At the binary-encounter-Bethe (BEB) theory on G0W0 levels//ωB97X-D3(BJ) level, gaseous Mg(NH2)(OiPr) (name: amido(isopropoxo)magnesium) (remark: not checked against measurements) shows a total electron ionization cross section at 70 eV of 16.6 Å², a total electron ionization cross section at 100 eV of 16.1 Å², a total electron ionization cross section at 200 eV of 12.8 Å², a total electron ionization cross section at 500 eV of 7.47 Å² and a total electron ionization cross section at 1000 eV of 4.52 Å².